Compound & Space group & Theory & net magnetization [μ_B/atom] \\
\hline
Au2TlPb & P-6m2 & DFT (PBEsol) & 0.0 \\